Simulation summary

Crystal; Symmetry; Functional; Formation energy [eV/atom]
ZnAlB; P3m1; r²SCAN; 0.04